{"formula": "ordered TiGa0.5Al0.5", "sg": "#47", "xc": "PBE", "calculated energy gap [eV]": 0.00}
{"formula": "Al1 As3 Ga1 In1 (11-20)", "sg": "#156", "case": "6.2 Å film", "xc": "PBE", "calculated lowest direct band-gap energy E_dir [eV]": 0.663}
{"formula": "K5Cl3Br2", "sg": "C2/m", "case": "neutral Br-on-Cl antisite (site 2 of 2), 30-atom cell", "xc": "PBE", "average displacement of first-nearest-neighbor atoms away from the defect site [Å]": 0.072, "max. displacement of host atoms [Å]": 0.089}
{"formula": "Al4 C2 Si1 (11-20)", "sg": "#166", "case": "8.9 Å film", "xc": "PBE+D4", "calculated energy gap [eV]": 0.00}
{"formula": "La2YLuO6", "sg": "P3m1", "case": "neutral O vacancy (next to 3 La and 1 Y), 30-atom cell", "xc": "PBEsol", "average displacement of first-nearest-neighbor atoms away from the defect site [Å]": 0.004, "max. displacement of host atoms [Å]": 0.106}
{"formula": "hexagonal TaB2", "case": "neutral O_i, 24-atom cell, B-rich", "xc": "PBEsol", "remark": "doubtful", "formation energy E_f [eV]": 2.41}
{"formula": "CoCu4", "sg": "C2/m", "xc": "EAM (force field)", "volume per atom [Å³ per atom]": 11.7}
{"formula": "Bi1 Na1 S2", "sg": "#166", "xc": "PBEsol", "E_form [eV/atom]": -0.78}
{"formula": "Al2 In1 N4 Sc1", "sg": "#6", "xc": "PET-OMAD-S (machine-learned potential)", "remark": "doubtful: the cell and its end members may not have kept one structure", "energy relative to the composition-weighted average of InAlN2 and ScAlN2 in their Pmn21 forms [meV per atom]": 18.05}
{"formula": "O4 Ti1 W1", "sg": "#65", "xc": "PBEsol", "volume per atom [Å³ per atom]": 10.8}
{"formula": "Al1 N1", "case": "(110) thin film, about 11 Å thick, with In for the outermost Al", "xc": "HSE06@PBE", "calculated energy gap [eV]": 1.40}
{"formula": "Si5 Sn1", "sg": "#156", "xc": "PBE", "a-axis length [Å]": 4.003, "unit-cell parameter c [Å]": 9.835}